First-principles data

Within r2SCAN+U, Y3VO6 (R-3) is found to have a formation energy of -3.60 eV per atom.